Simulation summary

- an isolated pair of neutral Fe and Hf atoms, lowest electronic state found, classical scattering by the repulsive part of the potential, by centre-of-mass energy: scalar-relativistic MP2 (remark: not checked against measurements; less sure, as one determinant describes the pair poorly; far from CCSD(T), as second order isn't enough) momentum-transfer cross section (at 100 eV) 3.72 Å², momentum-transfer cross section (at 300 eV) 2.53 Å²
- reaction Ru(CH2CHCHCH2)(PhEt)* → Ru(cyclo[C(CHCH3)CHCHCHCHCH])(CH2CHCHCH2)* + H* on Ru(0001) precovered with 1.3 PhEt per nm², 1.59 nm² cell, PhEt: ethylbenzene: RPBE//rev-vdW-DF2 energy of the transition state relative to the gas-phase reactant 1.42 eV, energy of the transition state less that on the clean surface, both relative to the gas 1.27 eV
- reaction Ti(N(CH3)2)2(NH2)Cl2* → Ti(N(CH3)2)2Cl2* + NH2* on N/Ti-terminated TiN(100): harmonic transition-state theory on RPBE//rev-vdW-DF2 log10 of the forward rate constant in s⁻¹ (200 °C) 1.6, log10 of the forward rate constant in s⁻¹ (300 °C) 3.6, log10 of the forward rate constant in s⁻¹ (400 °C) 5.0, log10 of the backward rate constant in s⁻¹ (300 °C, per site at unit coverages) 5.6
- NH3/β-Si3N4(0001) with 6.0 Cl nm⁻² and 6.0 NH nm⁻², coverage 0.67 per nm², intact: rev-vdW-DF2//r2SCAN+rVV10 (remark: not checked against measurements) adsorption energy (negative if bound) -0.16 eV
- amorphous InGaZnO4 of low density (5.53 g/cm³), O atom (bonded to 1 Ga and 2 Zn; to 1 In, 1 Ga and 2 Zn without the defect; 2.66 Å from the defect) at an O vacancy holding one H (charge +1; as H on metal; the missing O was bonded to 1 Ga and 2 Zn; nearest metals Ga at 1.7 Å, Zn at 2.0 Å, Ga at 3.0 Å, Zn at 3.1 Å and Ga at 3.7 Å): HSE06 on r2SCAN geometries (remark: such values missed their lab check; a learned potential made the glass) quadrupole coupling C_Q of ¹⁷O 5.20 MHz
- gas-phase dissociative electron attachment e⁻ + MeN=CH2 → CH3NCH + H⁻, parent molecule: N-methylmethanimine: ωB97M-V//ωB97X-D3(BJ) (remark: not checked against measurements) thermochemical threshold energy at 0 K 3.34 eV
- free pair of neutral krypton and cesium atoms, lowest electronic state found, head-on collision, by centre-of-mass energy: scalar-relativistic r2SCAN (remark: not checked against measurements) distance of closest approach (at 1 eV) 2.773 Å, distance of closest approach (at 3 eV) 2.432 Å, distance of closest approach (at 10 eV) 2.040 Å, distance of closest approach (at 30 eV) 1.671 Å, distance of closest approach (at 100 eV) 1.279 Å, distance of closest approach (at 300 eV) 0.965 Å
- o-HfO2 (Pca21, No. 29), oxygen–hafnium divacancy, charge -3, spin 1/2, on the O site with 3 Hf at a mean 2.10 Å, about C1 symmetry, nucleus: O with 3 Hf at 2.05 to 2.16 Å, 2.11 Å from the atom with the most spin: HSE06 hybrid DFT (remark: the electron may be partly the host's own) net p spin on the atom (in its PAW sphere) 0.003 electrons
- O vacancy with 2 added F atoms near the amorphous HfO2/amorphous InGa3Zn2O8 interface, 1.4 Å into the amorphous InGa3Zn2O8 from interface 1: HISS (remark: one site in one model; shallow levels aren't counted) stable charge across the gap of amorphous InGa3Zn2O8 0.00 e
- H2O* + Cl* → HCl* + OH* on Cu(111): rev-vdW-DF2 O-H distance in the transition state (breaking bond) 2.22 Å, H-Cl distance in the transition state (forming bond) 1.31 Å, magnitude of the transition state's imaginary frequency (rigid slab) 199 cm-1, net Bader charge on the adsorbate in the transition state -0.63 e, zero-point correction to the forward barrier -0.12 eV
- gas-phase reaction LaMe3 + NH3 → LaMe2(NH2) + CH4: PBE0-D3(BJ) (remark: not checked against measurements; the reactants first form a complex; the barrier from the reactants' complex may be much higher) activation enthalpy at 298 K (one step, from separated reactants) -49.7 kJ/mol, activation entropy at 298 K and 1 bar (one step, from separated reactants) -147 J/(mol K)
- zinc-blende AlP, C replacing P, charge -1, no free-carrier scattering: HSE06 (partly with r2SCAN force constants) + T-matrix and Boltzmann transport (remark: the same calculation in r2SCAN missed its lab check on dopants that give free carriers; the defect's scattering is probably a little low) lattice thermal conductivity at 300 K (1e17 defects/cm³) 105 W/(m K), lattice thermal conductivity at 300 K (1e18 defects/cm³) 105 W/(m K), lattice thermal conductivity at 300 K (1e19 defects/cm³) 98.4 W/(m K), lattice thermal conductivity at 300 K (1e20 defects/cm³) 71.6 W/(m K), lattice thermal conductivity at 300 K (1e21 defects/cm³) 34.7 W/(m K)
- amorphous 1:3:2 indium-gallium-zinc oxide, H atom (of a hydroxyl; nearest O at 0.966 and 2.44 Å; its O has Ga at 1.96 Å (which has 5 O), Zn at 2.21 Å (5 O)) at interstitial H (charge -1; as a hydroxyl; nearest metals Ga at 2.4 Å, Zn at 2.6 Å, In at 2.9 Å, Zn at 3.0 Å and Zn at 3.0 Å): LAK on r2SCAN geometries (remark: such values missed their lab check, which had only other elements; a learned potential made the glass; metals trap two of the electrons, and in HSE06 such forms are almost never as stable as charge +1; includes a lasting rearrangement of the glass) quadrupole coupling C_Q of ²H 0.299 MHz, field-gradient asymmetry η 0.09
- Cl-terminated Si(100)-(2×1), one Cl per dimer atom, etch step (*Ge)SiCl3 + *Ge-Cl → *Ge-*Ge + SiCl4(g) (SiCl4 leaving, with a neighbour's Cl; once the site has reacted with 2 Cl2; Ge in place of three of the site's Si neighbours), 1.18 nm² cell: transition-state theory on HSE06-D3(BJ)//r2SCAN+rVV10 with a ωB97M-V cluster correction (remark: r2SCAN+rVV10 missed its lab check on barriers; includes the strain of a crowded layer) log10 of the rate constant of crossing the barrier in s⁻¹ (25 °C) 4.7, log10 of the rate constant of crossing the barrier in s⁻¹ (250 °C) 8.3, log10 of the rate constant of crossing the barrier in s⁻¹ (600 °C) 10.3
- clean GaN(10-10) slab, surface Ga atom (bonded to 3 N, and to N of the adsorbate; 0.1 Å below the adsorbate-free surface's top heavy atom) beside reacted SiMe3(NMe2) (split into C4H12NSi (on Ga and N) and CH3 (on Ga)), coverage 1.01 per nm²: r2SCAN on r2SCAN+rVV10 geometries (remark: other products may be lower) Bader charge of Ga (ground state) 1.60 e, Bader charge of Ga (with the core hole, counting its charge) 1.92 e
- amorphous 4:1:1 indium-gallium-zinc oxide, In atom (with a share of the trapped electrons; neighbours O at 2.02, 2.14 and 2.19 Å; nearest metal Ga at 2.77 Å; 2.6 Å from the defect) at interstitial H (charge -1; as a hydroxyl; nearest metals In at 2.6 Å, In at 2.6 Å, Zn at 2.7 Å, In at 2.8 Å and In at 2.8 Å): r2SCAN meta-GGA (remark: such values missed their lab check, which had only other elements; a learned potential made the glass; metals trap two of the electrons, and in HSE06 such forms are almost never as stable as charge +1) quadrupole coupling C_Q of ¹¹⁵In -364 MHz, field-gradient asymmetry η 0.65
- free-standing (10-10)-cut membrane of corundum-structured Al2O3 (R-3c) comprising 12 cationic layers, indexed on a 4.8 × 4.8 × 13.0 Å cell, with 3 NH3 taken up on each face per 62 Å² cell: r2SCAN+rVV10 (remark: not checked against measurements) effective coordination number in cation layer 1 (counted from the surface, mean of both faces) 4.9, effective coordination number in cation layer 2 (counted from the surface, mean of both faces) 5.5, effective coordination number in cation layer 3 (counted from the surface, mean of both faces) 5.7, effective coordination number in cation layer 4 (counted from the surface, mean of both faces) 5.8, effective coordination number in cation layer 5 (counted from the surface, mean of both faces) 5.8, effective coordination number in cation layer 6 (counted from the surface, mean of both faces) 5.8
- amorphous SiO2 with 4.1 OH/nm², reaction O-H* + Hf(OtBu)4 → O-Hf(OtBu)3* + tBuOH (Hf(OtBu)4 = tetrakis(tert-butoxo)hafnium) at a full inhibitor layer of butylphosphonic acid (bound by BuPO3H2 + OH* → PC4H10O3* + H2O; 3.4 per nm²), 1.45 nm² cell, gas at 10 Pa: transition-state theory on rev-vdW-DF2//r2SCAN+rVV10 (remark: not checked against measurements; crowded by its periodic images; from a constrained structure, not a true saddle; one patch of a glass that a learned potential made; other bonds change too; the slab has a lower form; with estimated vibrations) log10 of the rate constant of the reaction from the adsorbed state in s⁻¹ (250 °C) -61.8
- *Al(CH3)2Br → *Al(CH3)2 + *Br on Al3Ti(110) (Al-terminated): r2SCAN+rVV10//rev-vdW-DF2 (remark: this method puts whole depositions too far uphill; an adsorbate has partly split) reaction energy (each species adsorbed separately) -0.09 eV
- Ruddlesden–Popper (RP) compound Sr3Ti2O7, (001) film clamped to the lattice of LaNiO3, space group Ccce: r2SCAN+rVV10 (remark: not checked against measurements) share of O in the valence band edge 0.97, share of Ti in the conduction band edge 0.95
- W (110), bare, reaction Hf(MeCp)2Me2 → HfC13H15* + H* + H* + CH3* (in which further bonds part too; Hf(MeCp)2Me2 = dimethylbis(methylcyclopentadienyl)hafnium), 1.13 nm² cell: rev-vdW-DF2//r2SCAN+rVV10 (remark: not checked against measurements; other bonds change too) reaction energy (from the separated reactants to the adsorbed products, with the surface annealed) -4.60 eV
- Mo (Im-3m), free-standing 1.27 nm diameter [110] nanowire, 36 atoms per repeat: PBEsol on rescaled r2SCAN geometries (remark: this method missed its lab check on elements' work functions) work function 3.97 eV
- the reaction CFO* → CF* + O* on Rh(111): harmonic transition-state theory on rev-vdW-DF2 (remark: this method missed its lab check on barriers) log10 of the forward rate constant in s⁻¹ (200 °C) -3.1, log10 of the forward rate constant in s⁻¹ (300 °C) -0.3, log10 of the forward rate constant in s⁻¹ (400 °C) 1.6, log10 of the backward rate constant in s⁻¹ (300 °C, per site at unit coverages) -2.4
- A-La2O3, Si_i diffusion, path: the lowest for long-range travel within one plane, charge 0: GGA-PBEsol (remark: a rival form or path lies close; not checked against measurements) lowest principal value of the saddle's elastic dipole less the ground state's orientation average (positive if it expands the crystal) -7.2 eV, middle principal value of the saddle's elastic dipole less the ground state's orientation average (positive if it expands the crystal) 1.4 eV, highest principal value of the saddle's elastic dipole less the ground state's orientation average (positive if it expands the crystal) 11.3 eV
- free pair of neutral ruthenium and antimony atoms, lowest electronic state found, head-on collision, by centre-of-mass energy: scalar-relativistic PBE0 (remark: not checked against measurements) distance of closest approach (at 1 eV) 1.950 Å, distance of closest approach (at 3 eV) 1.866 Å, distance of closest approach (at 10 eV) 1.700 Å, distance of closest approach (at 30 eV) 1.488 Å, distance of closest approach (at 100 eV) 1.219 Å, distance of closest approach (at 300 eV) 0.960 Å
- MoSi2 (I4/mmm), C11b structure, under a constant hydrostatic pressure of 8 GPa, in shear on (110) along [1-11], other stresses relaxed, stress and strain counted from the hydrostatic state: r2SCAN meta-GGA distance between the Si-Si neighbours that the load stretches most (at 0% shear strain) 2.593 Å, distance between the Si-Si neighbours that the load stretches most (at 1.4% shear strain) 2.609 Å, distance between the Si-Si neighbours that the load stretches most (at 3.5% shear strain) 2.635 Å, distance between the Si-Si neighbours that the load stretches most (at 7% shear strain) 2.682 Å, distance between the Si-Si neighbours that the load stretches most (at 10.5% shear strain) 2.732 Å, distance between the Si-Si neighbours that the load stretches most (at 14% shear strain) 2.784 Å
- a shorted capacitor of wurtzite Al0.67Sc0.33N (0001) between Pt(111) electrodes, 8 cation planes thick, ordered alloy with zigzag chains of the rarer cation, fcc Pt strained to fit the film, abrupt single-domain model, with 1/3 N added for each outermost cation at its top interface, polarized away from the top interface: RPBE on r2SCAN+rVV10 geometries (remark: not checked against measurements) shift of the top interface's electron barrier from the stoichiometric interface's 0.36 eV
- Ca-doped, O-deficient tetragonal Hf0.5Zr0.5O2 (P42/nmc) with Ca on 3.12% of cation sites and compensating vacancies on 1.56% of O sites, clamped to the polar phase's (001) plane at -3% biaxial strain, in its own lowest orientation, one quasi-random Zr16Hf15CaO63 cell: r2SCAN+rVV10 (remark: not checked against measurements) mean optical permittivity 4.88
- gas-phase dissociation SiH(OMe)⁺ → Si(OMe) + H⁺: ωB97M-V//ωB97X-D3(BJ) (remark: not checked against measurements) dissociation energy at 0 K 8.24 eV
- Mg/Ta co-substituted wurtzite AlN with cation-site fractions of 8.33% Mg and 4.17% Ta, stress-free, one quasi-random Al42Mg4Ta2N48 cell, single domain: GGA-PBEsol (remark: not checked against measurements) elastic constant C11 344 GPa, elastic constant C12 133 GPa, elastic constant C13 112 GPa, elastic constant C33 299 GPa, elastic constant C44 103 GPa
- commensurately strained Al0.25Ga0.75N on (0001) GaN, Ga atom (bonded to 1 H at 1.83 Å and 4 N at 1.99 to 2.04 Å; bonded to the added H; 6.1 Å into the Al0.25Ga0.75N from the interface at the N face (000-1) of GaN) at interstitial H (charge -1; 5.4 Å into the Al0.25Ga0.75N from the interface at the N face (000-1) of GaN) in a stack: r2SCAN ΔSCF on HSE06 geometries (remark: atoms' shifts narrowly missed their lab check; one small model of the interface; the alloy is an ordered stand-in) core-level Ga 2p binding-energy shift (relative to the same atom without the defect) -0.72 eV
- amorphous Ga-Zn mixed oxide with a molar Ga-to-Zn ratio of 2:1, O atom (bonded to 3 Ga; 2.72 Å from the defect) at an O vacancy holding one H (charge +1; as H on metal; the missing O was bonded to 2 Ga and 2 Zn; nearest metals Ga at 1.8 Å, Zn at 2.1 Å, Ga at 2.4 Å, Zn at 2.6 Å and Ga at 3.4 Å): LAK on r2SCAN geometries (remark: such values missed their lab check; a learned potential made the glass) quadrupole coupling C_Q of ¹⁷O 5.42 MHz